Calculated properties

ωB97M-V/C-PCM//B3LYP-D4 predicts that the breaking by OH⁻ in the presence of N(CH3)4⁺, in water, of the Si-Si bond of an edge Si(OH)2-Si on a ten-atom silicon cage capped with H (a (100)-face cluster model of silicon) (3 further explicit waters, etchant at 1 mol/L, its parts already together, associative path) (remark: this method missed its lab check; in ωB97M-V/SMD it lies below a neighboring minimum, so is no barrier from that side) has a Gibbs energy change from the separated reactants to transition state 2 (Si–Si bond scission) at 25 °C of -9.9 kJ/mol. optB88-vdW//rev-vdW-DF2 predicts that the Ru(acac)2(CO)2* → Ru(acac)(CO)2* + acac* step on Ru(0001) with 5.7 CO per 100 Å² preadsorbed (1.59 nm² cell, acac: acetylacetonate) (remark: the same calculation in rev-vdW-DF2 missed its lab check on clean surfaces' barriers; a lower path may have been missed; DFT didn't follow the whole path) has an activation energy (Ea) relative to the adsorbed reactant state of 0.91 eV. HSE06-D3(BJ)//r2SCAN+rVV10 gives the reaction Sb2(g) → Sb2* (adsorption of a growth species) on clean GaSb(110) (1.58 nm² cell) (remark: not checked against measurements) an adsorption energy E_ads (negative if bound) of -2.43 eV. r2SCAN+rVV10 with HSE06 band edges gives interstitial potassium in 3R-molybdenum(IV) sulfide in R3m, no. 160 (in the growth that favours it most, with chemical potentials relative to the elements of -1.59 eV for K) (remark: a lower state may be missing; not converged with the cell's size; not checked against measurements) a defect formation energy at the valence band maximum (q = +1) of 1.89 eV and a defect formation energy at mid-gap of 2.61 eV. r2SCAN with HSE06 band edges predicts that an iridium-on-hafnium substitution in t-hafnium dioxide (in the growth that favours it most, with chemical potentials relative to the elements of -0.66 eV for Ir and -9.07 eV for Hf) (remark: not checked against measurements) has a defect formation energy at the valence band maximum (q = -1) of 5.34 eV, a defect formation energy at the valence band maximum (q = -2) of 9.40 eV, a defect formation energy at the valence band maximum (q = -3) of 12.46 eV and a defect formation energy at mid-gap of 2.16 eV. r²SCAN gives indium diffusion by exchange with a vacancy in cubic RuTi in Pm-3m, no. 221 (on Ti's site, paired with a vacancy of Ti) a Bader charge on In at the saddle point of 0.35 e, a m_In at the TS of 0 μB, a saddle-point relaxation volume of 3.5 Å3, a shortest In–Ru separation in the transition-state geometry of 2.71 Å and a shortest In–Ti separation in the transition-state geometry of 3.03 Å. a mean-field microkinetic model on r2SCAN+rVV10//rev-vdW-DF2 (worse than guessing on published processes) gives thermal atomic layer deposition of CoSi from Co(CO)3(NO) followed by Si3H8 on the mixed Co/Si-terminated CoSi(100) surface (doses: 10 Pa for 2 s then 100 Pa for 10 s, with 5 s purges) (remark: this model missed its lab check; growth from the precursor alone may be false; the model has no sink for the precursor's carbon, so any that stays limits growth; saturation is unsure, as dense layers rebuild the surface; the slab's lower magnetic state isn't used; self-limited growth, off the film's composition, with solid SiO2 favoured; the precursor alone deposits more if its residues can form a compound; not yet steady) a net Co loading per cycle at T = 300 °C of 9.8 atoms/nm² and a net Si loading per cycle at T = 300 °C of 20 atoms/nm². HSE06-D3(BJ)//r2SCAN+rVV10 gives the reaction O-H* + SiH(NMe2)3 → O-SiH(NMe2)2* + HNMe2 (first ligand exchange) on m-ZrO2(-111) carrying 2.3 terminal OH/nm², 2.3 bridging OH/nm² and 2.3 H2O/nm² (1.33 nm² cell) (remark: r2SCAN+rVV10 missed its lab check on barriers) a surface reaction barrier from the adsorbed reactant, E_act of 0.52 eV, a TS energy vs. separated reactants of -0.49 eV, a ΔE‡_rev (adsorbed products) of 1.33 eV and an overall reaction barrier, maximum energy rise from any state to a subsequent state, including product desorption of 0.57 eV. HSE predicts that a rhenium-on-titanium substitution in rutile (titania) (remark: this charge state isn't settled) has a dNN(Re–O) at q = +3 of 1.83 Å, a magnitude of the Re displacement from its lattice site for defect charge +3 of 0.01 Å, a dNN(Re–O) at q = +2 of 1.86 Å, a magnitude of the Re displacement from its lattice site for defect charge +2 of 0.00 Å, a dNN(Re–O) at q = +1 of 1.92 Å and a magnitude of the Re displacement from its lattice site for defect charge +1 of 0.00 Å. optB86b-vdW on r2SCAN geometries predicts that Sn_{i} migration in cubic titanium mononitride in Fm-3m, no. 225 (remark: not checked against measurements) has a migration energy for three-dimensional diffusion of 1.94 eV, a solution energy at the highest saddle point, relative to bulk Sn of 16.56 eV, a true interstitial energy above the ground-state configuration on a host lattice site of 0.69 eV and an interstitial migration energy Em along a path that never takes a substitutional site of 1.25 eV. transition-state theory on r2SCAN on r2SCAN+rVV10 geometries gives one H2O molecule in GeO2 in the amorphous state (remark: not checked against measurements; a learned potential made the glass; may hold only below about 10^-1 Pa; uncertain by an order of magnitude or more; a real film may be far more permeable; in some cells what the saddle joins is unconfirmed, or one of the path's saddles is unconfirmed, so the barrier may be too low, or a lower path may be missing, or the gas only turns or shifts at the saddle) a median log10 gas permeability over 5 cells (mol·m⁻¹·s⁻¹·Pa⁻¹, dilute limit, 25 °C) of -17.3. HSE gives a molybdenum-on-zinc substitution in orthorhombic MgZnO2 in Pmc2_1, no. 26 (an ordered alloy) (remark: less sure for a partly filled d or f shell; the host's gap may be too narrow) an ε(+2/+3) − Ev of 1.30 eV and an Ec − ε(+2/+3) of 2.57 eV. PBE0-D3(BJ)/SMD//B3LYP-D4 predicts that the aqueous oxidation of the Zn-S bond of Zn(OH)(H2O)2-SH (a cluster model of ZnS) by Br2 (3 further explicit waters, etchant at 1 mol/L, multistep oxidation) (remark: this method missed its lab check; the metal has fewer neighbors than in many solids, so may react far more easily than its film; the metal may hold too few waters; ωB97M-V's barriers on metals are below measured ones) has a Gibbs free energy barrier at 25 °C (largest rise from the reactants or any preceding minimum) of 50.8 kJ/mol and a log10 of the reaction rate per bond in 1/s from the Eyring equation at 25 °C with 1 M etchant of 3.9. r2SCAN molecular dynamics predicts that the recoil ejection of SiBr3 from the surface of initially clean Si(100)-p(2×2) (asymmetric dimers) with 13.5 Br/nm² added (kick along the outward normal to the group SiBr3 as a whole, which has 1 Si-Si bond to the surface and whose Si lies 2.04 Å below the highest atom, 1.18 nm² cell at 0 K, one trajectory after a recoil of 2.562 eV, the departing fragment being the kicked atoms with any ligands that hung on them, less any that have broken away) has a kinetic energy associated with the fragment's normal velocity at 739.12 fs of 0.13 eV. PBE0-D3(BJ)//ωB97X-D3(BJ) gives the metathesis reaction MoOCl4 + GeH4 → MoH(O)Cl3 + GeH3Cl in the gas phase (remark: not checked against measurements) a ΔH_rxn at 298 K of -12.7 kJ/mol. r²SCAN predicts that the magnesium-phosphorus pair (Mg_{In}–P_{In}) in indium(III) phosphide (charge -1, C1 symmetry, local vibrational mode: the 12th highest of 14 found about its light atoms, in a phonon gap) (remark: its lab check passed, but had no case like this; further local modes may be missing) has a harmonic vibrational frequency of 210 cm^-1 and a harmonic wavenumber ν̃ of the ²⁶Mg-labelled defect (²⁶Mg replacing ²⁴Mg) of 208 cm^-1.